DFT results

r2SCAN+rVV10 gives Mo on W(110)-supported pseudomorphic bilayer Nb (one adatom) (remark: not checked against measurements; the added element's arrangement is assumed) a hopping diffusion barrier in the easiest direction of 0.236 eV.
PBEsol on r2SCAN+rVV10 geometries predicts that the 180° domain wall on (10-10) in wurtzite Al0.917La0.083N (the zigzag inversion boundary IDB*, one random arrangement of 216 sites) (remark: not checked against measurements) has a wall energy of 160 mJ/m² and a mean barrier for the wall to move one step, held flat of 510 mJ/m².
rev-vdW-DF2//r2SCAN+rVV10 gives the reaction Mo(CO)5* + H2 → Mo(CO)5(H2) (which leaves the surface) on amorphous MoO3 with 4.1 OH per nm² (a model of molybdenum's native oxide), carrying the product of Mo(CO)6 → Mo(CO)5* + CO (1.46 nm² cell) (remark: not checked against measurements; one patch of a glass that a learned potential made; the precursor's own reaction is doubtful) a reaction energy (from the separated reactants to the separated products) of 0.72 eV.
rev-vdW-DF2 predicts that CH2N adsorbed on the Si-terminated Mo3Si(110) surface (remark: this method missed its lab check) has a formation energy (against CH4(g), NH3(g) and H2(g)) of 0.97 eV.
ωB97M-V//r2SCAN+rVV10 gives MoO2Cl2 adsorbed on a full inhibitor layer of 1,2,4-triazole (bound by triazole + OH* → C2H2N3* + H2O; 3.4 per nm²) on a-SiO2 (4.1 OH/nm²) (1.45 nm² cell) (remark: not checked against measurements; one patch of a glass that a learned potential made; the slab has a lower form) a molecular adsorption energy (negative if bound) of -1.06 eV.
LAK on r2SCAN geometries predicts that an O atom (bonded to 2 In and 2 Zn; 3.14 Å from the defect) at interstitial H (charge -1; as H on metal; nearest metals Zn at 1.6 Å, Zn at 1.9 Å, In at 2.7 Å, Zn at 2.9 Å and Zn at 2.9 Å) in amorphous In-Zn-O with In:Zn = 1:3 (remark: such values missed their lab check; a learned potential made the glass; usually not the lowest form at this charge; includes a lasting rearrangement of the glass) has a quadrupole coupling C_Q of ¹⁷O of 4.00 MHz.
r2SCAN with semicore states gives an O atom (bonded to 2 In and 1 Ga at 1.99 to 2.12 Å) in amorphous In-Ga-Zn-O (In:Ga:Zn = 4:1:1) (defect-free, quenched sample 1) (remark: such values missed their lab check; a learned potential made the glass) a quadrupole coupling C_Q of ¹⁷O of 3.94 MHz.
RPBE//rev-vdW-DF2 gives MoO2Cl2 adsorbed on the Mo(321) surface (remark: the same calculation in rev-vdW-DF2 missed its lab check; some starts fell apart, so it may be short-lived) an adsorption energy (negative if bound) of -4.15 eV and a formation energy (against Mo(s), HCl(g), H2O(g) and H2(g)) of -4.89 eV.
r2SCAN gives a Zn atom (bonded to 3 O and 1 H; to 4 O without the defect; 2.02 Å from the defect) at an O vacancy holding one H (charge +1; as H on metal; the missing O was bonded to 4 Zn; nearest metals Zn at 2.0 Å, Zn at 2.0 Å, Zn at 2.0 Å, Zn at 3.0 Å and Zn at 3.4 Å) in amorphous In-Ga-Zn-O (In:Ga:Zn = 1:1:4) (remark: not checked against measurements; a learned potential made the glass; without the cell's charged background, about 0.2 eV higher per unit of positive charge; with the core hole its sign may differ) an initial-state Zn 1s binding-energy shift (relative to its element's mean in the defect-free film) of 0.95 eV and an initial-state Zn 1s binding-energy shift (relative to the same atom without the defect) of 0.75 eV.
CCSD(T)//ωB97X-D3(BJ) gives the dipolar dissociation (DD) channel e⁻ + WF4Cl → F⁻ + [WF3Cl]⁺ + e⁻ (gas phase) (remark: not checked against measurements) a thermochemical threshold energy at 0 K of 10.05 eV.
r2SCAN predicts that an In atom (with a share of the trapped electrons; neighbours O at 2.09, 2.10, 2.23 and 2.37 Å; nearest metal In at 2.81 Å; 1.96 Å from the defect) at an O vacancy (charge 0; the missing O was bonded to 2 In and 1 Zn; nearest metals In at 1.7 Å, In at 2.0 Å, Zn at 2.6 Å, Ga at 3.4 Å and Ga at 3.7 Å) in amorphous InGaZnO4 (remark: a learned potential made the glass) has a gain of s electrons in the atom's sphere (relative to the same atom without the defect) of 0.07.
r2SCAN on HSE06 geometries predicts that nitrogen-site silicon in wurtzite gallium nitride (charge 0, spin 1/2, about C1 symmetry, nucleus: Ga with 4 N at 1.92 to 1.95 Å, 5.0 Å from the atom with the most spin) (remark: the isotropic part lacks core polarization; in a test radical the isotropic part was over 25% off the all-electron value) has an isotropic ⁶⁹Ga hyperfine coupling a of 18.3 MHz and an axial ⁶⁹Ga hyperfine coupling b (A∥ = a + 2b) of 3.50 MHz.
RPBE//r2SCAN+rVV10 predicts that the reaction Ge2H6(g) → GeH3* + GeH3* (dissociative adsorption; GeH3 goes to the Si atom and GeH3 to the C atom) at the two atoms of one dimer (bare Si and bare C) on otherwise hydrogen-terminated Si(001) 2x1 surface (2.36 nm² cell) (remark: not checked against measurements) has an adsorption energy before reaction (negative if bound) of 0.21 eV and a reaction energy (from the separated reactants to the product, at the best site found) of -1.29 eV.
rev-vdW-DF2 gives substitutional N at the Ni site 2.1 Å below the Al/Ni-terminated NiAl(110) surface (N relaxes off the site) (remark: metastable, as the impurity lies lower away from the site) a height of N above the clean surface's top atoms of -2.14 Å, a displacement of N from the lattice site of 1.23 Å, a distance from N to the nearest Ni of 1.95 Å, a distance from N to the nearest Al of 1.95 Å, a Bader charge of N of -2.12 e and a largest displacement of a host atom of 0.29 Å.
harmonic transition-state theory on RPBE//rev-vdW-DF2 gives the reaction Cu(acac)2* → Cu(CH3C(O)CHC(CH2)O)(acac)* + H* on Al-terminated θ-CuAl2(001) precovered with 21.9 Cu per nm² (1.83 nm² cell, acac: acetylacetonate) (remark: the surface itself rearranges; the layer rearranges into a lower form than its reference; an adsorbed state may be short-lived; it may split as it lands; counts from the reactant's rearranged layer; the top may be too high, as its layer is in a higher form than the reactant's; the layer is metastable; may be too fast, as any rise to the separated fragments isn't counted) a log10 of the forward rate constant in s⁻¹ (200 °C) of -2.3, a log10 of the forward rate constant in s⁻¹ (300 °C) of 0.1 and a log10 of the forward rate constant in s⁻¹ (400 °C) of 1.8.
optB86b-vdW predicts that a parallel-oriented MoS2 bilayer during a lateral shift of its top layer from AbA BcB to AbA CaC stacking (at -1% biaxial strain, sites lettered from the bottom, anions in capitals) (remark: not checked against measurements; sensitive to the choice of valence shells) has an interlayer binding energy of 25.15 meV/Å², a sliding barrier of 14.78 meV per unit cell, a sliding barrier per area of 1.743 meV/Å² and a peak interlayer shear stress of 489 MPa.